First-principles data

At the r2SCAN ΔSCF on r2SCAN+rVV10 geometries level, a Hf atom (in Cl3Hf; bonded to 3 Cl, and to 2 N of the surface) of the adsorbed product of the step N-H* + HfCl4 → N-HfCl3* + HCl on AlN(10-10) with one NH$_2$ on each surface Al atom and one H on each surface N atom (adsorbate coverage of 1.08 per nm²) (remark: its lab check passed, but had no case like this; its calibration, in a metal, may not carry over; the product may have lower forms; less sure for a transition metal in a compound) shows a binding energy E$_b$ of the hafnium 4f7/2 level with respect to the vacuum level of the surface without adsorbates (calibrated to one measured line) of 20.57 eV.
At the r2SCAN+rVV10 level, FeCp2 adsorbed on bare Cu(111) (coverage 1.14 per nm², intact) shows a deformation energy of the surface of 0.02 eV, an adsorbate preparation energy of 0.01 eV, an interaction energy between the deformed adsorbate and the deformed surface of -0.82 eV and an E$_{ads}$,nl (nonlocal dispersion part of the adsorption energy) of -0.55 eV.
At the PBEsol ΔSCF on r2SCAN+rVV10 geometries level, an S atom (bonded to H and C, and to Ir of the surface; donating an H bond to O) of intact adsorbed BuSH on p(2×2)-O/Ir(111) (0.25 ML, fcc hollow) (adsorbate coverage of 0.98 per nm²) (remark: its lab check passed, but had no case like this) shows a binding energy of the S 2p3/2 photoemission line (zero at the Fermi level, calibrated using one measured line) of 163.36 eV.
At the r2SCAN+rVV10 level, antipolar orthorhombic (Pbca) Hf$_{0.5}$Zr$_{0.5}$O$_2$ doped with 12.5 cat.% Ce (relaxed lattice parameters and positions (zero stress), one Hf$_{14}$Zr$_{14}$Ce$_4$O$_{64}$ SQS, no configurational averaging) shows an ECN(O) of 3.4 and a mean bond length of oxygen atoms of 2.156 Å.
At the HSE06 (partly with r2SCAN force constants) + T-matrix and Boltzmann transport level, a Ni atom occupying a C lattice site (NiC) in 4H-SiC (4H, C k site, +2 charge state, off-center Ni, resembling a vacancy–interstitial pair, free-carrier scattering neglected, defect concentration 1×10²⁰ cm⁻³, 300 K, RTA) (remark: the same calculation in r2SCAN missed its lab check on dopants that give free carriers; the defect's scattering is probably a little low; from a small supercell, whose images affect the defect strongly) shows a cut-off frequency below which phonon modes account for 50% of the lattice heat conduction of 2.1 THz and a MFP at the 50% point of the phonon thermal conductivity accumulation function of 1800 nm.
At the DLPNO-CCSD(T)/CBS//B3LYP-D4 plus ωB97M-V/SMD solvation level, the aqueous cleavage of the Si-H bond of Si(OSiH3)(SiH3)(OH)-H (a cluster model of silicon with oxygen) by HF (plus 3 explicit H2O, etchant conc. 1 M, proceeding associatively) (remark: this method missed its lab check) shows an activation free energy at 25 °C (largest rise from the reactants or any earlier minimum) of 79.4 kJ mol⁻¹ and a base-10 logarithm of the per-bond Eyring rate in s⁻¹ at 25 °C and an etchant concentration of 1 mol L⁻¹ of -1.1.
At the ωB97M-V//r2SCAN+rVV10 level, SiHCl$_3$ adsorbate on Si(111) with a complete Si–CH$_3$ termination layer (not dissociated, surface concentration 0.87E14 cm-2) (remark: not checked against measurements) shows an adsorption energy, defined as E(adsorbate/surface) − E(surface) − E(free adsorbate) of -0.35 eV.
According to rev-vdW-DF2, the reaction H2* → 2 H* on Al-terminated RuAl(100) precovered with 7.4 Al per nm² (1.07 nm² cell) (remark: this method missed its lab check on clean surfaces' barriers) has a reverse barrier referenced to the products adsorbed separately of 0.67 eV, an apparent activation energy relative to the gas-phase reactant of 0.68 eV and a transition-state destabilization relative to the clean surface, both energies referenced to the gas (positive = less stable) of -0.12 eV.
At the ωB97M-V//ωB97X-D3(BJ) level, the ScBr(NH$_2$) + Br⁺ + 2e⁻ channel in the electron ionization of gas-phase ScBr$_2$(NH$_2$) (remark: not checked against measurements) shows a minimum energy thermochemically required for the reaction at 0 K of 16.30 eV.
According to transition-state theory on ωB97M-V//r2SCAN+rVV10, the reaction [C5H7O2]* + HfI4 → I* + [C5H7O2]HfI3 at a full inhibitor layer of acetylacetone (enol) (bound by Hacac + NH2* → C5H7O2* + NH3; 3.4 per nm²), less one molecule per cell, on amorphous Si$_3$N$_4$ film surface with NH$_2$ and NH site densities of 4.3 and 4.3 nm⁻², respectively (in-plane cell area 1.16 nm², pressure of the gas 10 Pa) (remark: not checked against measurements; its edge-sharing tetrahedra may be unusually reactive; one patch of a glass that a learned potential made; the slab has a lower form; with estimated vibrations) has a log10(r$_{net}$ / s⁻¹) per site at 150 °C, competing reactions neglected of -10.3, a log10(r$_{net}$ / s⁻¹) per site at 250 °C, competing reactions neglected of -5.9 and a log10(r$_{net}$ / s⁻¹) per site at 350 °C, competing reactions neglected of -3.5.
According to r2SCAN ΔSCF, N on O's site next to a vacancy of O in InGaZnO4 (P2/m) (Ga and Zn ordered in rows, charge +1, on the O site with 2 Ga at 1.88 to 2.15 Å and 2 Zn at 1.97 Å, atom: O with 2 Ga at 1.91 to 1.98 Å and 2 Zn at 2.06 to 2.12 Å, 2.5 Å from the defect) (remark: such values missed their lab check) has an O 1s binding energy shift with respect to the corresponding site in the pristine bulk of 0.72 eV, an O 1s core-level shift with respect to the site-averaged pristine bulk value of 0.99 eV, an initial-state contribution to the O 1s core-level shift relative to the same site in the perfect crystal of 0.92 eV and a screening contribution to the O 1s binding-energy shift with respect to the corresponding site in the pristine crystal of -0.20 eV.
At the PBEsol on r2SCAN+rVV10 geometries level, indium substituting for aluminum at the 180-degree domain wall on (11-20) in wurtzite AlN (armchair 180° wall, charge state 0, A = 107 Å² per defect, wall moved as a whole and held flat) (remark: not checked against measurements) shows an easier-direction activation barrier for a domain-wall step across the defect of 1.837 eV, an E$_a$ for the wall step through the defect, harder direction of 1.837 eV, an E$_a$ for domain-wall motion past the defect (overall, easy direction) of 2.067 eV, an overall activation energy for the domain wall to cross the defect, harder direction of 2.067 eV and an E$_b$ of the pristine domain wall (same wall area) of 1.873 eV.
At the scalar-relativistic r2SCAN level, an isolated pair of neutral Y and Pb atoms (lowest electronic state found, spin-unrestricted) shows a ⟨S²⟩ at 1.4 Å of 0.75, a ⟨S²⟩ at 1.5 Å of 0.75, a ⟨S²⟩ at 1.6 Å of 0.75, a ⟨S²⟩ at 1.8 Å of 0.76, a ⟨S²⟩ at 2 Å of 0.77 and a ⟨S²⟩ at 2.2 Å of 0.79.
At the PBE0-D3(BJ)//ωB97X-D3(BJ) level, the PFBr + F channel of gas-phase PF$_2$Br dissociation (remark: not checked against measurements) shows a BDE(0 K) of 5.06 eV.
At the r2SCAN+rVV10 level, wurtzite AlN with Zn on 16.7% of the cation sites and Hf on 16.7% of the cation sites ((0001) film at 0% biaxial strain, one quasi-random Al32Zn8Hf8N48 cell) (remark: this method missed its lab check) shows a squared thickness-mode coupling factor k_t² of 12.8 %.
At the ωB97M-V/SMD//B3LYP-D4 level, Ga–P bond oxidation in GaCl$_2$(H$_2$O)-PH$_2$ (GaP cluster model) by aqueous H$_2$O$_2$ (3 extra explicit H2O, [etchant] = 1 M, multistep oxidation pathway) (remark: this method missed its lab check; the change with temperature is unreliable; B3LYP-D4 and ωB97M-V disagree, so the saddle may be misplaced; probably too high, as this functional overestimates saddles with a long O-O bond; the metal has fewer neighbors than in many solids, so may react far more easily than its film; the metal may hold too few waters; ωB97M-V's barriers on metals are below measured ones) shows an activation free energy at 80 °C (largest rise from the reactants or any earlier minimum) of 119.8 kJ mol⁻¹ and a base-10 logarithm of the per-bond Eyring rate in s⁻¹ at 80 °C and an etchant concentration of 1 mol L⁻¹ of -4.9.
At the r2SCAN with a full core hole level, an O atom (neighbours Zn at 1.97 Å (which has 4 O), Zn at 2.00 Å (4 O), Zn at 2.01 Å (4 O), Zn at 2.03 Å (4 O)) in amorphous In-Ga-Zn-O (In:Ga:Zn = 1:1:2) (melt-quench model no. 3, without defects, 1 eV smearing, energy calibration from the experimental ZnO peak position) (remark: such values missed their lab check; a learned potential made the glass) shows an oxygen K-edge XAS onset (0.25 Mb cross-section threshold) of 532.45 eV, a spectral centroid E$_c$ of the oxygen K-edge absorption in the range 528 to 548 eV of 538.31 eV, an O K-edge XANES peak energy (peak 1 of 2) of 535.6 eV and an energy position of oxygen K-edge XANES peak 2 of 2 of 540.2 eV.
According to PBE0-D3(BJ)//ωB97X-D3(BJ), the gas-phase dissociative ionization e⁻ + Si(SiH3)3 → Si(SiH3)2 + SiH3⁺ + 2 e⁻ (remark: not checked against measurements) has a minimum energy thermochemically required for the reaction at 0 K of 11.04 eV.
At the ωB97X-D3(BJ) level, gaseous Si(SiH3)⁺ (singlet, cation of: (silyl)silicon) shows an internuclear separation R(Si–Si) of 2.390 Å.
According to HSE06 on r2SCAN geometries, an In atom (bonded to 5 O; 2.66 Å from the defect) at an O vacancy (charge 0; the missing O was bonded to 4 In; nearest metals In at 2.0 Å, In at 2.0 Å, In at 2.4 Å, In at 2.7 Å and In at 4.0 Å) in amorphous In2O3 (remark: such values missed their lab check, which had only other elements; a learned potential made the glass; it may ionize in a larger cell; the sign means little, as η is near 1) has an indium-115 quadrupolar coupling C_Q of -202 MHz.
At the RPBE + Boltzmann transport level, gamma-AlTi (P4/mmm) (remark: the same calculation in r2SCAN missed its lab check) shows an electron-phonon resistivity at 373 K along [100] of 21.6 uOhm cm, a ρ$_{ph}$ along the c axis at 373 K of 38.5 uOhm cm and a ρ$_{ph}$,avg at 373 K (average over directions) of 25.3 uOhm cm.
According to r²SCAN, an In atom (bonded to 4 O; to 5 O without the defect; 3.07 Å from the defect) at an O vacancy holding one H (charge +1; as H on metal; the missing O was bonded to 4 In; nearest metals In at 2.2 Å, In at 2.2 Å, In at 2.5 Å, In at 3.1 Å and Zn at 3.4 Å) in amorphous In-Ga-Zn-O (In:Ga:Zn = 10:1:1) (remark: not checked against measurements; a learned potential made the glass; without the cell's charged background, about 0.2 eV higher per unit of positive charge; with the core hole its sign may differ) has an initial-state In 1s core-level shift (CLS) from the mean In binding energy in the defect-free film of 0.46 eV and a ΔE$_B$(In 1s, initial state) with respect to the same site in the defect-free cell of 0.10 eV.
At the HSE06-D3(BJ)//r2SCAN+rVV10 level, the reaction O-H* + Ru(EtCp)(dmpd) → O-Ru(EtCp)* + Hdmpd (Ru(EtCp)(dmpd) = (2,4-dimethylpentadienyl)(ethylcyclopentadienyl)ruthenium) on Cu2O(100) with 5.6 bridging OH per nm² (a model of copper's native oxide) (1.43 nm² cell) (remark: not checked against measurements) shows an E(adsorbed products) − E(separated reactants) of -0.22 eV, a ΔE, separated reactants → separated products of 0.62 eV and an energy cost of desorbing the volatile by-product of 0.83 eV.
At the r²SCAN level, C40 VSi2 (P6222) (remark: not checked against measurements) shows a S$_F$,open/S$_F$,total of 82 %, a closed hole pockets, proportion of FS area of 13 % and a closed electron pockets, proportion of FS area of 5 %.
At the r²SCAN level, a complex of a F atom occupying an O lattice site and an interstitial F atom (F$_{O}$–F$_{i}$) in low quartz (SiO$_2$) (net charge 0 e) (remark: such values missed their lab check; the frozen core may make Si's shifts 10 to 20% too large) shows a Si 2p initial-state CLS (binding-energy scale, perfect-crystal reference) of one atom at a distance of 0.6 Å from the defect centre of 0.15 eV, a Si 2p initial-state CLS (binding-energy scale, perfect-crystal reference) of one atom at a distance of 3.3 Å from the defect centre of 0.27 eV, a Si 2p initial-state CLS (binding-energy scale, perfect-crystal reference) of one atom at a distance of 4.3 Å from the defect centre of -0.04 eV, a Si 2p initial-state CLS (binding-energy scale, perfect-crystal reference) of one atom at a distance of 4.8 Å from the defect centre of 0.00 eV and a Si 2p initial-state CLS (binding-energy scale, perfect-crystal reference) of one atom at a distance of 4.9 Å from the defect centre of -0.17 eV.
At the ωB97M-V//ωB97X-D3(BJ) level, the gas-phase dissociative electron attachment e⁻ + WOF4(OMe2) → WF4(OMe2)⁻ (as loosely held pieces) + O (remark: not checked against measurements) shows a minimum energy thermochemically required for the reaction at 0 K of 5.52 eV.
According to r²SCAN, an Al atom occupying a Ru lattice site (AlRu) in RuSi (Pm-3m) (remark: not checked against measurements) has an E$_f$ − E$_f$,min for Al sites, Ru-rich limit bounded by zero native defect formation energy of 2.92 eV, an E$_f$ − E$_f$,min for Al sites, Si-rich limit bounded by zero native defect formation energy of 1.45 eV and a ΔE$_f$ relative to the most stable Al site (midpoint chemical potentials) of 2.18 eV.
At the PW6B95-D3(BJ)//ωB97X-D3(BJ) level, the gas-phase silylation TiBr4 + SiH2Cl2 → Ti(SiHCl2)Br3 + HBr (remark: not checked against measurements) shows an enthalpy of activation at 298 K (singlet pathway, from separated reactants) of 180.8 kJ mol⁻¹.
According to r²SCAN, interstitial K in amorphous In$_2$O$_3$ (for q = +1, averaged over cells with only the lowest-energy site of each counted) (remark: this method missed its lab check; a learned potential made the glass) has a NN distance around K of 2.45 Å.
At the scalar-relativistic r2SCAN level, the P + Ni system (two neutral atoms in free space) (interaction energy as a fraction of the bare internuclear repulsion, lowest state identified) (remark: not checked against measurements) shows a ratio of the interatomic potential to the unscreened nuclear Coulomb repulsion at 0.5 Å of 0.0671, a ratio of the interatomic potential to the unscreened nuclear Coulomb repulsion at 0.6 Å of 0.0465, a ratio of the interatomic potential to the unscreened nuclear Coulomb repulsion at 0.7 Å of 0.0313, a ratio of the interatomic potential to the unscreened nuclear Coulomb repulsion at 0.8 Å of 0.0201, a ratio of the interatomic potential to the unscreened nuclear Coulomb repulsion at 0.9 Å of 0.0130 and a ratio of the interatomic potential to the unscreened nuclear Coulomb repulsion at 1 Å of 0.00853.
At the r2SCAN-D4//ωB97X-D3(BJ) level, the gas-phase DEA channel InCl$_3$(NH$_3$) + e⁻ → InCl$_3$⁻ + NH$_3$ (remark: not checked against measurements) shows a minimum energy thermochemically required for the reaction at 0 K of -1.29 eV.
At the rev-vdW-DF2//r2SCAN+rVV10 level, the reaction Mo(CO)6 → Mo(CO)5* + CO* at a full inhibitor layer of butylamine (bound by BuNH2 → C4H10N* + ½ H2; 5.9 per nm²) on clean Mo(110) surface (A = 1.54 nm² per cell) (remark: not checked against measurements; the inhibitors move aside, over an unknown barrier; the top may be a constrained point on the way into the layer) shows a saddle-point energy relative to the isolated reactants of 3.42 eV and a shift of the transition-state energy by the inhibitor, inhibited less uninhibited surface, each at its best site of 8.04 eV.